DFT results

ordered Na$_{0.75}$Li$_{0.25}$CuO [#44] by HSE06+D4 (remark: doubtful: it includes the strain energy of another functional's geometry) -> energy of mixing from LiCuO and NaCuO in the I4/mmm structure 35.91 meV/atom